First-principles data

crystal & symmetry & system & theory & remark & result \\
\hline
HfZrO4 & Pc & W on Hf's site next to interstitial H, net spin 1 μB at charge +2 and 2 μB at charge +1, in a metastable form at charge +2 & r²SCAN & the pair isn't bound at some charges; such values missed their lab check & relaxation energy in charge state +2, from the equilibrium geometry of charge state +1 0.82 eV; Huang–Rhys factor in charge state +2, starting from the geometry of charge state +1 13; effective vibrational quantum ħΩ at charge +2 along the generalized coordinate Q between charge states +2 and +1 53 meV; relaxation energy in charge state +1, from the equilibrium geometry of charge state +2 0.80 eV; Huang–Rhys factor in charge state +1, starting from the geometry of charge state +2 14; effective vibrational quantum ħΩ at charge +1 along the generalized coordinate Q between charge states +2 and +1 51 meV \\
m-HfO2 & - & Zr_Hf-Zr_Hf, M_tot = 0 μ_B at q = 0, M_tot = 1 μ_B at q = -1 & r²SCAN & one charge would lose its carrier to a band; from an extrapolated curve; such values missed their lab check & relaxation energy in charge state -1, from the equilibrium geometry of charge state 0 0.65 eV; Huang–Rhys factor in charge state -1, starting from the geometry of charge state 0 16 \\
alpha-quartz SiO2 & P3221 & C on Si's site next to interstitial F, net spin 1 μB at charge -2 and 0 μB at charge -3 & HISS & it has rearranged away from the named sites; a lower electronic state was found; the pair isn't bound at some charges; an unsure charge correction; such values missed their lab check & relaxation energy in charge state -2, from the equilibrium geometry of charge state -3 3.89 eV; relaxation energy in charge state -3, from the equilibrium geometry of charge state -2 3.47 eV \\
alpha-Al2O3 & R-3c, No. 167 & Si_Al, M_tot = 0 μ_B at q = -1, M_tot = 1 μ_B at q = -2 & r²SCAN & it has rearranged away from the named sites; such values missed their lab check & relaxation energy in charge state -1, from the equilibrium geometry of charge state -2 2.17 eV; Huang–Rhys factor in charge state -1, starting from the geometry of charge state -2 45; effective vibrational quantum ħΩ at charge -1 along the generalized coordinate Q between charge states -1 and -2 43 meV; effective vibrational quantum ħΩ at charge -2 along the generalized coordinate Q between charge states -1 and -2 41 meV; emission bandwidth at 0 K for hole capture by a center of charge -2 0.65 eV \\
3C-SiC & F-43m & Zn on Si's site, net spin 3 μB at charge +1 and 2 μB at charge 0 & DD-r²SCAN & such values missed their lab check & relaxation energy in charge state +1, from the equilibrium geometry of charge state 0 0.31 eV; Huang–Rhys factor in charge state +1, starting from the geometry of charge state 0 6.0; effective vibrational quantum ħΩ at charge +1 along the generalized coordinate Q between charge states +1 and 0 43 meV; relaxation energy in charge state 0, from the equilibrium geometry of charge state +1 0.35 eV; Huang–Rhys factor in charge state 0, starting from the geometry of charge state +1 6.4; effective vibrational quantum ħΩ at charge 0 along the generalized coordinate Q between charge states +1 and 0 47 meV \\
AlN & - & V_Al-Si_Al, M_tot = 3 μ_B at q = +1, M_tot = 2 μ_B at q = 0 & DD-r²SCAN & the spin is unsure; such values missed their lab check & relaxation energy in charge state +1, from the equilibrium geometry of charge state 0 0.76 eV; Huang–Rhys factor in charge state +1, starting from the geometry of charge state 0 10; effective vibrational quantum ħΩ at charge +1 along the generalized coordinate Q between charge states +1 and 0 64 meV; relaxation energy in charge state 0, from the equilibrium geometry of charge state +1 0.67 eV; Huang–Rhys factor in charge state 0, starting from the geometry of charge state +1 8.9; effective vibrational quantum ħΩ at charge 0 along the generalized coordinate Q between charge states +1 and 0 66 meV \\
Si & - & Cd_Si, M_tot = 1 μ_B at q = -1, M_tot = 0 μ_B at q = -2 & HISS & such values missed their lab check & relaxation energy in charge state -1, from the equilibrium geometry of charge state -2 0.16 eV; Huang–Rhys factor in charge state -1, starting from the geometry of charge state -2 6.9; effective vibrational quantum ħΩ at charge -1 along the generalized coordinate Q between charge states -1 and -2 23 meV; relaxation energy in charge state -2, from the equilibrium geometry of charge state -1 0.17 eV; Huang–Rhys factor in charge state -2, starting from the geometry of charge state -1 6.7; effective vibrational quantum ħΩ at charge -2 along the generalized coordinate Q between charge states -1 and -2 26 meV \\
hexagonal La2O3 & P-3m1 & N on O's site, net spin 0 μB at charge +7 and 1 μB at charge +6, in a metastable form at charge +6 & HISS & it has rearranged away from the named sites; one charge is never the lowest (negative U); an unsure charge correction; such values missed their lab check & relaxation energy in charge state +7, from the equilibrium geometry of charge state +6 1.24 eV; Huang–Rhys factor in charge state +7, starting from the geometry of charge state +6 63; effective vibrational quantum ħΩ at charge +7 along the generalized coordinate Q between charge states +7 and +6 16 meV; relaxation energy in charge state +6, from the equilibrium geometry of charge state +7 1.24 eV; Huang–Rhys factor in charge state +6, starting from the geometry of charge state +7 64; effective vibrational quantum ħΩ at charge +6 along the generalized coordinate Q between charge states +7 and +6 16 meV \\
C & Fd-3m & Mg on C's site next to a vacancy of C, net spin 1 μB at charge +1 and 0 μB at charge 0 & HISS & the spin is unsure; may be a broken-symmetry spin state; such values missed their lab check & relaxation energy in charge state +1, from the equilibrium geometry of charge state 0 0.15 eV; Huang–Rhys factor in charge state +1, starting from the geometry of charge state 0 1.6; effective vibrational quantum ħΩ at charge +1 along the generalized coordinate Q between charge states +1 and 0 93 meV; relaxation energy in charge state 0, from the equilibrium geometry of charge state +1 0.15 eV; Huang–Rhys factor in charge state 0, starting from the geometry of charge state +1 1.6; effective vibrational quantum ħΩ at charge 0 along the generalized coordinate Q between charge states +1 and 0 95 meV \\
bixbyite In2O3 & Ia-3 & Sn on In's site next to a vacancy of In, on the In site with 6 O neighbours at a mean 2.18 Å and the In site with 6 O neighbours at a mean 2.19 Å, net spin 2 μB at charge +2 and 1 μB at charge +1 & HISS & such values missed their lab check & relaxation energy in charge state +2, from the equilibrium geometry of charge state +1 1.19 eV; Huang–Rhys factor in charge state +2, starting from the geometry of charge state +1 37; effective vibrational quantum ħΩ at charge +2 along the generalized coordinate Q between charge states +2 and +1 29 meV; relaxation energy in charge state +1, from the equilibrium geometry of charge state +2 1.26 eV; Huang–Rhys factor in charge state +1, starting from the geometry of charge state +2 36; effective vibrational quantum ħΩ at charge +1 along the generalized coordinate Q between charge states +2 and +1 32 meV \\
monoclinic ZrO2 & P21/c, No. 14 & Cu_Zr, M_tot = 1 μ_B at q = 0, M_tot = 0 μ_B at q = -1 & r²SCAN & the spin is unsure; from an extrapolated curve; such values missed their lab check & relaxation energy in charge state 0, from the equilibrium geometry of charge state -1 0.93 eV; Huang–Rhys factor in charge state 0, starting from the geometry of charge state -1 24 \\
wurtzite BeO & P63mc, No. 186 & V_O, M_tot = 1 μ_B at q = -1, M_tot = 0 μ_B at q = -2 & HISS & one charge is never the lowest (negative U); such values missed their lab check & relaxation energy in charge state -1, from the equilibrium geometry of charge state -2 1.97 eV; Huang–Rhys factor in charge state -1, starting from the geometry of charge state -2 31; effective vibrational quantum ħΩ at charge -1 along the generalized coordinate Q between charge states -1 and -2 58 meV; relaxation energy in charge state -2, from the equilibrium geometry of charge state -1 2.26 eV; Huang–Rhys factor in charge state -2, starting from the geometry of charge state -1 35; effective vibrational quantum ħΩ at charge -2 along the generalized coordinate Q between charge states -1 and -2 58 meV \\
β-Si3N4 & - & H_i-O_N, nitrogen site having 3 silicon neighbours, mean distance 1.73 Å, excess of spin-up over spin-down worth 0 μB at charge +2 and 1 μB at charge +1 & HSE & one charge is never the lowest (negative U); the pair isn't bound at some charges; such values missed their lab check & relaxation energy in charge state +2, from the equilibrium geometry of charge state +1 2.08 eV; Huang–Rhys factor in charge state +2, starting from the geometry of charge state +1 36; effective vibrational quantum ħΩ at charge +2 along the generalized coordinate Q between charge states +2 and +1 55 meV; effective vibrational quantum ħΩ at charge +1 along the generalized coordinate Q between charge states +2 and +1 41 meV; emission bandwidth at 0 K for hole capture by a center of charge +1 0.63 eV \\
anatase TiO2 & I41/amd, No. 141 & N_O, overall spin moment 1 μB when the defect charge is +6, 0 μB when it is +5, metastable arrangement when it is +5 & DD-r²SCAN & it has rearranged away from the named sites; one charge is never the lowest (negative U); an unsure charge correction; such values missed their lab check & relaxation energy in charge state +6, from the equilibrium geometry of charge state +5 1.66 eV; Huang–Rhys factor in charge state +6, starting from the geometry of charge state +5 43; effective vibrational quantum ħΩ at charge +6 along the generalized coordinate Q between charge states +6 and +5 35 meV; relaxation energy in charge state +5, from the equilibrium geometry of charge state +6 1.86 eV; Huang–Rhys factor in charge state +5, starting from the geometry of charge state +6 40; effective vibrational quantum ħΩ at charge +5 along the generalized coordinate Q between charge states +6 and +5 43 meV \\
monoclinic ZnGaInO4 & P2/m, No. 10 & V_Zn-Ga_Zn, no cation disorder, net spin moment per supercell 1 μB in charge state 0 and 0 μB in charge state -1 & HISS & one charge is never the lowest (negative U); such values missed their lab check & relaxation energy in charge state 0, from the equilibrium geometry of charge state -1 1.19 eV; Huang–Rhys factor in charge state 0, starting from the geometry of charge state -1 35; effective vibrational quantum ħΩ at charge 0 along the generalized coordinate Q between charge states 0 and -1 30 meV; relaxation energy in charge state -1, from the equilibrium geometry of charge state 0 1.32 eV; Huang–Rhys factor in charge state -1, starting from the geometry of charge state 0 34; effective vibrational quantum ħΩ at charge -1 along the generalized coordinate Q between charge states 0 and -1 35 meV \\
InP & - & In_P, M_tot = 1 μ_B at q = -1, M_tot = 0 μ_B at q = -2 & DD-r²SCAN & such values missed their lab check & relaxation energy in charge state -1, from the equilibrium geometry of charge state -2 0.23 eV; Huang–Rhys factor in charge state -1, starting from the geometry of charge state -2 16; effective vibrational quantum ħΩ at charge -1 along the generalized coordinate Q between charge states -1 and -2 13 meV; relaxation energy in charge state -2, from the equilibrium geometry of charge state -1 0.25 eV; Huang–Rhys factor in charge state -2, starting from the geometry of charge state -1 16; effective vibrational quantum ħΩ at charge -2 along the generalized coordinate Q between charge states -1 and -2 14 meV \\